First-principles data

r2SCAN+rVV10 predicts that the reaction [C2H3O2]* + MoO2Br2 → Br* + [C2H3O2]MoO2Br at a full inhibitor layer of acetic acid (bound by AcOH + NH2* → C2H3O2* + NH3; 4.3 per nm²), less one molecule per cell, on a-Si<sub>3</sub>N<sub>4</sub> with 4.3 NH<sub>2</sub>/nm² and 4.3 NH/nm² (1.16 nm² supercell) (remark: not checked against measurements; from a constrained structure, not a true saddle; its edge-sharing tetrahedra may be unusually reactive; one patch of a glass that a learned potential made; the slab has a lower form) has a TS energy relative to separated reactants of 0.80 eV and an E<sub>a</sub> from the adsorbed state of 2.15 eV.
HSE06-D3(BJ)//r2SCAN+rVV10 predicts that the reaction Ru(tmm)(CO)3 → Ru(tmm)(CO)2* + CO (Ru(tmm)(CO)3 = tricarbonyl(trimethylenemethane)ruthenium) at a full inhibitor layer of acetic acid (bound by AcOH + OH* → C2H3O2* + H2O; 6.7 per nm²) on amorphous HfO<sub>2</sub> with 6.7×10¹⁴ OH/cm² (1.19 nm² supercell) (remark: not checked against measurements; a structure isn't fully relaxed; a surface atom is drawn up, over an unknown barrier; from a constrained structure, not a true saddle; one patch of a glass that a learned potential made; other bonds change too) has a TS energy relative to separated reactants of 4.03 eV, an E<sub>a</sub> from the adsorbed state of 4.68 eV and an increase in TS energy caused by the inhibitor, relative to the uninhibited surface, each at its best site of 3.32 eV.
r2SCAN on r2SCAN+rVV10 geometries gives the reaction Si-O + NH3 → Si-NH2 + H-O of one molecule with one Si-O bond in amorphous SiO2 (at one 1.65 Å bond picked for a low transition state and for a low product, with the attacked Si bonded to 4 O, and the leaving O to 2 Si at an angle of 157° to the bond) (remark: barely checked against measurements; a learned potential made the glass; probably about 0.2 eV too low, to judge by coupled cluster on molecules) a transition-state energy relative to the gas-phase molecule and pristine glass of 0.48 eV and a ΔE‡ relative to the molecule's lowest minimum beside the bond of 0.53 eV.
optB88-vdW//r2SCAN+rVV10 gives the reaction Hf(NMe2)4 → C8H23HfN4* + H* (by C-H scission; Hf(NMe2)4 = tetrakis(dimethylamido)hafnium) at a full inhibitor layer of iodoethane (bound by EtI → C2H4* + I* + ½ H2; 2.7 per nm²) on bare (110) face of tungsten (1.48 nm² supercell) (remark: not checked against measurements; the inhibitors move aside, over an unknown barrier) a TS energy relative to separated reactants of 0.23 eV, an E<sub>a</sub> from the adsorbed state of 1.18 eV, an increase in TS energy caused by the inhibitor, relative to the uninhibited surface, each at its best site of 3.16 eV and a reaction energy from the separated reactants to the adsorbed products of -0.20 eV.
rev-vdW-DF2//r2SCAN+rVV10 gives the reaction Ru(EtCp)2 → C14H17Ru* + H* (by C-H scission, on the surface's metal atoms; Ru(EtCp)2 = bis(ethylcyclopentadienyl)ruthenium) at a full inhibitor layer of butanethiol (bound by BuSH → C4H9S* + ½ H2; 5.6 per nm²), less one molecule per cell, on bare TiN(100) slab (1.78 nm² supercell) (remark: not checked against measurements; from a constrained structure, not a true saddle; the inhibitors move aside, over an unknown barrier; the reference layer relaxed to a lower form) a TS energy relative to separated reactants of 2.55 eV, an E<sub>a</sub> from the adsorbed state of 3.11 eV and an increase in TS energy caused by the inhibitor, relative to the uninhibited surface, each at its best site of 2.06 eV.
rev-vdW-DF2//r2SCAN+rVV10 predicts that the reaction Ru(tmm)(CO)3 → Ru(tmm)(CO)2* + CO* (Ru(tmm)(CO)3 = tricarbonyl(trimethylenemethane)ruthenium) at a full inhibitor layer of benzenethiol (bound by PhSH → C6H5* + S* + ½ H2; 1.9 per nm²), less one molecule per cell, on bare (0001) face of ruthenium (1.57 nm² supercell) (remark: not checked against measurements; from a constrained structure, not a true saddle) has a TS energy relative to separated reactants of -3.10 eV, an E<sub>a</sub> from the adsorbed state of 0.24 eV and an increase in TS energy caused by the inhibitor, relative to the uninhibited surface, each at its best site of 0.24 eV.
ωB97M-V//r2SCAN+rVV10 gives the reaction O-H* + MoO2Cl2 → O-MoO2Cl* + HCl at a full inhibitor layer of benzotriazole (bound by benzotriazole + OH* → C6H4N3* + H2O; 3.6 per nm²), less one molecule per cell, on amorphous Al<sub>2</sub>O<sub>3</sub> with 7.2×10¹⁴ OH/cm² (1.11 nm² supercell) (remark: not checked against measurements; one patch of a glass that a learned potential made; the slab has a lower form) a TS energy relative to separated reactants of -0.29 eV, an E<sub>a</sub> from the adsorbed state of 1.04 eV, a reaction energy from the separated reactants to the adsorbed products of -0.53 eV and a reaction energy from the separated reactants to the separated products of -0.35 eV.
ωB97M-V//r2SCAN+rVV10 predicts that the reaction O-H* + MoO2Cl2 → O-MoO2Cl* + HCl at a full inhibitor layer of acetic acid (bound by AcOH + OH* → C2H3O2* + H2O; 4.1 per nm²), less one molecule per cell, on amorphous TiO2 with 4.1 OH per nm² (1.46 nm² cell) (remark: not checked against measurements; one patch of a glass that a learned potential made) has a TS energy relative to separated reactants of -0.14 eV, an E<sub>a</sub> from the adsorbed state of 0.84 eV, an increase in TS energy caused by the inhibitor, relative to the uninhibited surface, each at its best site of 0.64 eV, a reaction energy from the separated reactants to the adsorbed products of -0.68 eV and a reaction energy from the separated reactants to the separated products of -0.44 eV.
optB88-vdW//r2SCAN+rVV10 predicts that the reaction [C2HN3]H* + RuO4 → [C2HN3]ORuO2(OH)* at a full inhibitor layer of 1,2,4-triazole (bound by triazole → C2H2N3* + ½ H2; 5.4 per nm²) on bare Cu(111) (1.48 nm² cell) (remark: not checked against measurements; from a constrained structure, not a true saddle) has a TS energy relative to separated reactants of 0.80 eV and an E<sub>a</sub> from the adsorbed state of 1.34 eV.
r2SCAN on r2SCAN+rVV10 geometries predicts that the reaction Si-O + HF → Si-F + H-O of one molecule with one Si-O bond in amorphous Si2N2O (at one 1.64 Å bond picked as typical, with the attacked Si bonded to 1 O and 3 N, and the leaving O to 2 Si at an angle of 114° to the bond) (remark: barely checked against measurements; a learned potential made the glass; probably about 0.2 eV too low, to judge by coupled cluster on molecules; the attacked bond doesn't fully break) has a transition-state energy relative to the gas-phase molecule and pristine glass of 1.94 eV and a ΔE‡ relative to the molecule's lowest minimum beside the bond of 1.85 eV.
optB88-vdW//r2SCAN+rVV10 predicts that the reaction [C4H10N]* + MoCl5 → Cl* + [C4H10N]MoCl4 at a full inhibitor layer of butylamine (bound by BuNH2 → C4H10N* + ½ H2; 5.9 per nm²) on bare (110) face of molybdenum (1.54 nm² supercell) (remark: not checked against measurements; the top may be a constrained point on the way into the layer) has a TS energy relative to separated reactants of 1.13 eV.